Relaxed structures from a DFT study of interstitial Be at the As core of the 90° Shockley partial in GaAs (F-43m)

They can include metastable forms and reference structures, such as a clean host or a free molecule. Learned potentials proposed many of the starting structures, and made any amorphous part.

The defect in the dipole's cell (As288BeGa288, charge -3, net moment 1 μB), relaxed in r2SCAN:
577
Lattice="19.6274 -19.6999 0.0151 21.968 19.6999 -0.0305 0 0 16.0337" pbc="T T T"
As 20.316 -6.991 0.006
As 27.19 -6.989 0.006
Ga 22.634 -6.157 0.006
Ga 29.493 -6.208 0.015
Ga 8.604 -6.127 0.003
As 29.53 -3.777 0.028
As 8.515 -3.667 0.006
As 22.745 -3.702 0.013
Ga 18.186 -2.882 0.006
Ga 25.063 -2.865 0.012
As 18.518 -0.436 0.009
As 25.278 -0.41 0.006
Ga 1.137 0.41 0.009
Ga 7.922 0.4 0.047
Ga 20.842 0.409 0.009
As 21.126 2.859 0.005
As 28.072 2.865 0.011
As 14.353 3.003 -0.01
Ga 30.478 3.65 0.013
Ga 16.637 3.749 0.001
Ga 23.459 3.695 0.012
As 30.555 6.123 -0.002
As 16.71 6.182 -0.003
As 23.577 6.154 -0.001
Ga 19.006 6.984 -0.008
Ga 25.907 6.974 0.004
As 19.033 9.428 -0.017
As 25.947 9.436 -0.012
Ga 14.444 10.197 -0.004
Ga 21.328 10.264 -0.018
Ga 28.274 10.256 -0.009
As 14.437 12.623 0.002
As 28.254 12.722 -0.024
Ga 31.814 -2.999 0.052
As 3.479 -0.414 0.068
As 32.035 -0.58 0.151
Ga 13.878 0.621 0.274
Ga 11.639 0.614 1.304
As 12.242 -3.581 1.845
Ga 12.18 -6.068 1.932
As 10.963 2.938 1.893
Ga 8.709 7.04 1.942
As 16.963 -16.85 1.99
Ga 19.26 -16.008 1.997
As 19.158 -13.551 1.999
As 26.051 -13.491 1.983
Ga 14.45 -12.798 2.003
Ga 21.463 -12.723 2.002
As 14.456 -10.302 1.995
As 21.434 -10.268 2.004
As 28.319 -10.227 1.987
Ga 16.788 -9.459 2.007
Ga 30.629 -9.451 2.001
Ga 9.819 -9.418 2.01
Ga 23.736 -9.431 2.007
As 16.834 -6.986 2.015
As 23.763 -6.982 2.011
As 30.633 -7.018 2.014
As 9.833 -6.918 2
Ga 32.944 -6.257 2.022
Ga 19.171 -6.167 2.014
Ga 26.067 -6.16 2.01
As 32.953 -3.822 2.042
As 5.043 -3.67 2.01
As 19.296 -3.706 2.026
As 26.144 -3.714 2.021
Ga 35.272 -3.038 1.992
Ga 21.635 -2.869 2.026
Ga 28.452 -2.915 2.024
Ga 14.682 -2.821 1.978
As 35.586 -0.589 2.031
As 21.91 -0.418 2.042
Ga 17.487 0.4 2.038
Ga 30.691 0.395 1.969
Ga 39.292 0.391 1.983
As 31.635 2.731 2
As 4.243 2.876 1.989
As 17.707 2.858 2.005
As 24.595 2.871 2.024
Ga 34.178 3.457 2.013
Ga 20.011 3.687 2.013
Ga 26.967 3.675 2.048
Ga 6.494 3.766 1.953
Ga 13.205 3.827 1.966
As 34.087 5.991 1.977
As 20.127 6.142 1.998
As 27.066 6.145 2.013
As 13.267 6.247 1.996
Ga 29.419 6.939 2.026
Ga 15.576 6.985 2.001
Ga 22.435 6.98 2.002
As 15.59 9.417 2.003
As 22.478 9.439 1.988
As 29.457 9.428 1.996
Ga 17.885 10.23 1.988
Ga 24.791 10.272 1.99
As 17.859 12.669 1.979
As 24.773 12.732 1.978
Ga 20.133 13.535 1.976
Ga 27.089 13.569 1.983
As 20.03 15.985 1.967
Ga 22.307 16.815 1.961
As 21.996 19.268 1.964
Ga 7.36 -2.793 2.052
As 28.465 -0.455 2.052
As 15.198 -0.408 2.059
Ga 4.675 0.428 2.054
Ga 24.251 0.424 2.055
As 7.056 -0.336 2.194
Ga 33.306 -0.472 2.27
As 11.751 -0.367 3.627
Ga 11.193 -2.759 3.904
Ga 9.854 3.817 3.921
As 9.847 6.25 3.938
As 20.437 -16.828 4.002
Ga 22.726 -15.994 4.009
As 15.67 -13.582 4.001
As 22.621 -13.54 4.006
Ga 17.984 -12.741 4.003
Ga 24.911 -12.705 4.002
As 10.98 -10.297 4.004
As 17.966 -10.277 4.005
As 24.878 -10.256 4.006
Ga 13.299 -9.417 3.99
Ga 20.284 -9.449 4.009
Ga 27.174 -9.436 3.997
As 20.326 -6.992 4.013
As 27.182 -7.001 4.01
As 13.322 -6.922 3.972
Ga 22.641 -6.153 4.018
Ga 29.483 -6.216 4.013
Ga 15.676 -6.127 4.016
Ga 8.681 -6.015 4.011
As 29.488 -3.794 4.036
As 36.317 -3.816 4.031
As 15.77 -3.658 4.031
As 22.759 -3.701 4.025
As 8.71 -3.504 4.018
Ga 31.771 -3.032 4.032
Ga 3.805 -2.874 4.001
Ga 18.151 -2.864 4.028
Ga 25.077 -2.862 4.044
As 3.475 -0.418 4.002
As 38.229 -0.39 4.023
Ga 1.155 0.418 3.98
Ga 14.046 0.392 4.046
Be 36.093 0.394 3.995
As 35.453 2.649 3.977
As 14.275 2.869 3.955
As 21.132 2.861 4.019
As 7.573 3.007 3.984
Ga 37.708 3.645 3.96
Ga 16.573 3.675 4
Ga 23.465 3.7 4.028
As 16.681 6.128 4
As 30.59 6.053 4.026
As 23.585 6.163 4.007
Ga 32.935 6.896 3.982
Ga 12.138 7.038 3.996
Ga 18.983 6.95 3.999
Ga 25.916 6.993 4.008
As 19.022 9.4 3.989
As 12.135 9.465 4.001
As 25.968 9.462 3.993
Ga 14.446 10.223 4.005
Ga 21.316 10.249 3.99
Ga 28.302 10.299 3.991
As 14.441 12.651 4.016
As 21.29 12.702 3.977
As 28.313 12.784 3.981
Ga 16.731 13.459 4
Ga 23.587 13.535 3.978
As 23.483 15.987 3.968
Ga 18.904 16.863 3.98
As 31.702 -0.581 4.056
As 18.48 -0.418 4.095
As 25.344 -0.417 4.067
Ga 20.818 0.411 4.065
As 28.124 2.813 4.051
Ga 30.557 3.539 4.06
Ga 27.699 0.358 4.219
Ga 8.084 0.619 4.281
Ga 10.317 0.609 5.322
As 35.03 -0.421 5.755
As 10.938 2.935 5.901
Ga 34.264 3.613 5.946
As 16.974 -16.84 6.005
Ga 19.269 -16 6.011
As 19.166 -13.542 6.011
As 26.047 -13.49 6.021
Ga 14.495 -12.736 5.997
Ga 21.47 -12.718 6.013
As 14.48 -10.26 5.992
As 21.44 -10.261 6.014
As 28.319 -10.233 5.999
Ga 9.819 -9.419 6.007
Ga 16.809 -9.442 6.007
Ga 23.742 -9.423 6.009
Ga 30.62 -9.436 6.018
As 16.851 -6.98 6.007
As 23.776 -6.974 6.02
As 30.62 -7.006 6.023
As 9.832 -6.921 6.012
Ga 19.184 -6.163 6.017
Ga 32.923 -6.233 6.025
Ga 12.176 -6.07 5.996
Ga 26.085 -6.149 6.02
As 32.906 -3.802 6.038
As 5.017 -3.697 5.998
As 19.309 -3.708 6.019
As 26.185 -3.708 6.037
As 12.229 -3.58 5.996
Ga 21.647 -2.872 6.031
Ga 35.133 -2.876 5.958
Ga 7.321 -2.814 6.001
Ga 28.469 -2.812 6.04
As 21.946 -0.424 6.049
Ga 4.491 0.418 6.044
Ga 39.401 0.413 5.969
As 31.911 2.76 6.044
As 4.234 2.882 6.005
As 17.678 2.855 6.015
As 24.606 2.873 6.028
Ga 13.227 3.726 5.967
Ga 19.996 3.677 6.014
Ga 26.977 3.689 6.031
Ga 6.495 3.768 6.012
As 20.118 6.136 6.006
As 34.153 6.096 5.978
As 13.254 6.176 5.986
As 27.068 6.156 6.011
Ga 29.422 6.945 6.005
Ga 8.711 7.027 5.959
Ga 15.556 6.962 5.999
Ga 22.428 6.975 6.005
As 15.584 9.4 6.001
As 22.472 9.432 5.994
As 29.457 9.432 5.992
Ga 17.885 10.206 5.996
Ga 24.785 10.262 5.992
As 17.876 12.641 5.988
As 24.763 12.719 5.982
Ga 20.145 13.527 5.982
Ga 27.076 13.55 5.977
As 20.057 15.978 5.969
Ga 22.331 16.821 5.983
As 22.096 19.283 5.994
Ga 14.634 -2.792 6.057
As 29.043 -0.467 6.064
As 6.769 -0.401 6.082
Ga 17.296 0.411 6.088
Ga 24.266 0.421 6.064
Ga 32.723 0.384 6.113
As 14.906 -0.338 6.203
As 10.21 -0.389 7.625
Ga 35.984 0.348 7.823
As 36.274 -3.8 7.935
Ga 10.822 -2.781 7.902
Ga 9.87 3.785 7.921
As 20.438 -16.826 8.022
Ga 22.723 -15.992 8.023
As 15.675 -13.553 8.01
As 22.626 -13.533 8.019
Ga 17.991 -12.724 8.016
Ga 24.906 -12.665 8.013
As 10.98 -10.286 8.014
As 17.969 -10.261 8.017
As 24.885 -10.222 8.015
Ga 13.309 -9.44 8
Ga 20.288 -9.439 8.02
Ga 27.188 -9.409 8.004
As 13.353 -6.962 7.981
As 20.328 -6.981 8.026
As 27.217 -6.967 8.02
Ga 15.7 -6.154 8.014
Ga 29.523 -6.163 8.034
Ga 8.605 -6.126 8.017
Ga 22.647 -6.148 8.027
As 8.516 -3.666 8.021
As 15.825 -3.696 8.013
As 22.767 -3.695 8.038
As 29.573 -3.721 8.032
Ga 3.839 -2.865 8.022
Ga 18.185 -2.879 8.027
Ga 25.091 -2.853 8.033
As 18.511 -0.434 8.03
As 25.404 -0.412 8.047
As 38.298 -0.443 7.963
Ga 20.832 0.411 8.033
Ga 27.788 0.352 7.96
As 28.142 2.821 8.011
As 35.444 2.791 7.979
As 7.63 2.886 7.992
As 21.124 2.861 8.021
As 14.349 3.002 8.005
Ga 30.567 3.558 8.013
Ga 23.458 3.699 8.02
Ga 37.748 3.68 7.983
Ga 16.631 3.751 8.015
As 30.592 6.067 7.991
As 9.84 6.221 7.958
As 16.707 6.184 8.009
As 23.575 6.158 8.011
Ga 32.934 6.91 7.98
Ga 12.136 7.008 7.987
Ga 19.005 6.98 8.009
Ga 25.906 6.979 8.008
As 12.132 9.441 7.997
As 19.036 9.421 8.004
As 25.947 9.44 7.998
Ga 14.441 10.21 8
Ga 21.329 10.261 7.998
Ga 28.275 10.259 7.993
As 14.428 12.638 8.005
As 21.303 12.712 7.988
As 28.255 12.724 7.986
Ga 16.712 13.467 7.965
Ga 23.602 13.541 7.991
As 23.51 15.993 7.986
Ga 18.891 16.797 7.967
Ga 31.893 -3.008 8.111
As 3.51 -0.412 8.102
Ga 1.182 0.421 8.056
Ga 7.923 0.402 8.063
Ga 13.873 0.62 8.289
As 32.472 -0.62 8.434
Ga 11.635 0.614 9.32
As 34.735 -0.64 9.662
As 12.24 -3.579 9.863
Ga 35.137 -3.048 9.94
As 10.961 2.937 9.909
As 16.975 -16.839 10.017
Ga 19.275 -15.997 10.025
As 19.165 -13.541 10.021
As 26.049 -13.492 10.002
Ga 14.458 -12.772 10.013
Ga 21.47 -12.714 10.021
As 14.462 -10.283 10.013
As 21.444 -10.258 10.022
As 28.31 -10.235 10.006
Ga 30.615 -9.467 10.02
Ga 9.82 -9.414 10.022
Ga 16.794 -9.449 10.023
Ga 23.748 -9.417 10.024
As 16.839 -6.978 10.033
As 23.788 -6.966 10.028
As 30.611 -7.041 10.033
As 9.834 -6.916 10.017
Ga 19.176 -6.161 10.031
Ga 12.179 -6.066 9.95
Ga 26.098 -6.136 10.026
As 5.052 -3.673 10.03
As 19.302 -3.701 10.043
As 26.209 -3.685 10.034
Ga 21.642 -2.863 10.038
Ga 14.678 -2.82 9.995
As 21.926 -0.413 10.05
As 28.829 -0.421 10.05
Ga 24.276 0.424 10.033
Ga 39.31 0.408 9.987
As 4.248 2.875 10.01
As 17.703 2.861 10.019
As 24.604 2.874 10.02
Ga 34.132 3.527 9.975
Ga 20.007 3.69 10.026
Ga 26.978 3.679 10.003
Ga 6.496 3.766 9.972
Ga 13.204 3.826 9.982
As 34.096 6.041 9.984
As 20.126 6.144 10.015
As 27.07 6.149 10.006
As 13.266 6.246 10.01
Ga 29.422 6.945 9.992
Ga 8.705 7.033 9.961
Ga 15.574 6.987 10.013
Ga 22.434 6.982 10.013
As 15.586 9.419 10.01
As 22.479 9.439 10.004
As 29.458 9.432 9.992
Ga 17.88 10.231 10
Ga 24.793 10.27 10.003
As 17.852 12.672 9.982
As 24.778 12.729 9.996
Ga 20.134 13.517 9.989
Ga 27.095 13.566 9.998
As 20.038 15.965 9.974
Ga 22.311 16.812 9.98
As 22.005 19.269 9.994
Ga 32.922 -6.324 10.051
As 32.905 -3.924 10.103
Ga 28.529 -2.866 10.05
Ga 7.367 -2.794 10.071
As 15.191 -0.407 10.076
Ga 4.698 0.43 10.082
Ga 17.476 0.404 10.052
As 31.683 2.78 10.067
As 7.073 -0.336 10.216
Ga 31.183 0.352 10.255
As 11.749 -0.366 11.646
Ga 11.194 -2.758 11.924
As 38.122 -0.453 11.919
Ga 35.693 0.3 11.885
Ga 9.855 3.812 11.939
As 20.448 -16.827 12.022
Ga 22.735 -15.989 12.029
As 15.651 -13.585 12.016
As 22.625 -13.535 12.025
Ga 17.975 -12.745 12.022
Ga 24.915 -12.699 12.021
As 10.978 -10.29 12.024
As 17.962 -10.28 12.022
As 24.884 -10.248 12.025
Ga 13.297 -9.415 12.01
Ga 20.283 -9.449 12.025
Ga 27.181 -9.424 12.017
As 20.331 -6.99 12.028
As 27.201 -6.982 12.031
As 13.321 -6.921 11.991
Ga 29.507 -6.197 12.04
Ga 15.675 -6.127 12.034
Ga 22.649 -6.148 12.029
Ga 8.683 -6.018 12.03
As 36.263 -3.799 11.977
As 15.768 -3.658 12.047
As 22.776 -3.694 12.034
As 8.712 -3.506 12.039
Ga 3.81 -2.879 12.018
Ga 18.148 -2.863 12.04
Ga 25.1 -2.854 12.035
As 3.484 -0.422 12.02
As 25.382 -0.405 12.039
Ga 1.169 0.418 11.996
Ga 27.728 0.42 12.045
As 35.373 2.762 11.971
As 14.275 2.87 11.972
As 21.132 2.863 12.028
As 28.098 2.867 12.035
As 7.574 3.003 12.002
Ga 37.708 3.647 11.978
Ga 16.573 3.678 12.016
Ga 23.464 3.706 12.021
Ga 30.494 3.657 12.044
As 16.68 6.132 12.015
As 30.564 6.128 12.02
As 9.846 6.243 11.955
As 23.586 6.167 12.016
Ga 32.926 6.907 11.996
Ga 12.137 7.03 12.013
Ga 18.982 6.954 12.016
Ga 25.918 6.992 12.009
As 19.019 9.404 12.004
As 12.133 9.453 12.016
As 25.97 9.461 12.004
Ga 14.448 10.196 12.025
Ga 21.317 10.244 12.006
Ga 28.303 10.297 11.997
As 14.435 12.614 12.039
As 21.29 12.696 11.993
As 28.315 12.781 11.996
Ga 16.706 13.467 11.988
Ga 23.589 13.528 11.994
As 23.487 15.98 11.982
Ga 18.873 16.803 11.965
As 29.561 -3.758 12.057
Ga 31.852 -2.976 12.104
As 18.474 -0.416 12.104
Ga 14.044 0.393 12.064
Ga 20.809 0.413 12.06
As 32.281 -0.59 12.23
Ga 8.089 0.618 12.305
Ga 10.319 0.608 13.345
As 34.706 -0.599 13.899
Ga 39.31 0.398 13.911
As 10.941 2.934 13.92
As 16.957 -16.851 14.005
Ga 19.263 -16.009 14.021
As 19.156 -13.551 14.027
As 26.044 -13.496 14.038
Ga 14.448 -12.787 14.019
Ga 21.464 -12.722 14.03
As 14.458 -10.296 14.009
As 21.436 -10.264 14.031
As 28.31 -10.246 14.017
Ga 16.791 -9.464 14.024
Ga 30.611 -9.461 14.033
Ga 9.82 -9.42 14.03
Ga 23.74 -9.423 14.026
As 16.842 -6.995 14.022
As 23.776 -6.971 14.035
As 30.608 -7.038 14.045
As 9.833 -6.922 14.033
Ga 19.177 -6.172 14.029
Ga 12.176 -6.071 14.015
Ga 26.086 -6.144 14.035
As 5.018 -3.703 14.016
As 19.305 -3.715 14.029
As 26.184 -3.692 14.047
As 12.229 -3.58 14.015
Ga 35.136 -2.984 13.983
Ga 21.642 -2.876 14.032
Ga 7.321 -2.816 14.02
As 21.934 -0.426 14.037
Ga 24.244 0.433 14.019
As 4.237 2.878 14.022
As 17.682 2.857 14.03
As 24.586 2.88 14.032
Ga 34.109 3.5 14
Ga 13.229 3.725 13.986
Ga 20.002 3.678 14.028
Ga 26.942 3.706 14.032
Ga 6.497 3.764 14.029
As 34.086 6.021 13.997
As 20.12 6.138 14.022
As 13.255 6.174 14.004
As 27.057 6.169 14.024
Ga 8.707 7.018 13.975
Ga 15.559 6.956 14.021
Ga 22.433 6.972 14.022
Ga 29.404 6.977 14.022
As 15.585 9.392 14.025
As 22.473 9.43 14.013
As 29.45 9.452 14.012
Ga 17.88 10.216 14.007
Ga 24.788 10.256 14.01
As 17.86 12.657 13.989
As 24.763 12.713 14
Ga 20.137 13.521 13.993
Ga 27.077 13.542 13.995
As 20.043 15.972 13.969
Ga 22.318 16.819 13.981
As 22.035 19.279 13.962
Ga 32.913 -6.294 14.056
As 32.901 -3.888 14.089
Ga 28.498 -2.878 14.056
Ga 14.635 -2.791 14.075
As 6.769 -0.404 14.102
As 28.769 -0.426 14.085
Ga 4.492 0.414 14.062
Ga 17.299 0.412 14.103
Ga 31.123 0.364 14.098
As 31.646 2.79 14.053
As 14.909 -0.338 14.22
As 10.21 -0.39 15.647
Ga 35.916 0.315 15.831
Ga 10.822 -2.782 15.921
As 38.286 -0.441 15.927
Ga 9.871 3.784 15.94
As 20.43 -16.833 16.03
Ga 22.716 -15.999 16.034
As 15.653 -13.584 16.024
As 22.62 -13.542 16.034
Ga 17.974 -12.742 16.032
Ga 24.9 -12.675 16.029
As 10.976 -10.301 16.037
As 17.956 -10.277 16.033
As 24.874 -10.234 16.033
Ga 13.303 -9.452 16.018
Ga 20.277 -9.449 16.035
Ga 27.176 -9.427 16.021
As 13.351 -6.97 15.997
Ga 15.698 -6.16 16.029
As 36.294 -3.821 15.969
As 15.826 -3.7 16.028
Ga 3.828 -2.866 16.032
Ga 27.582 0.436 16.02
As 35.396 2.746 15.985
As 7.631 2.884 16.009
Ga 37.716 3.646 15.991
As 9.84 6.219 15.975
Ga 32.922 6.889 16.011
Ga 12.136 7.003 16.006
As 12.134 9.435 16.015
As 21.295 12.717 16.006
Ga 16.719 13.45 15.995
Ga 23.596 13.543 16.003
As 23.497 15.996 15.992
Ga 18.9 16.802 15.972
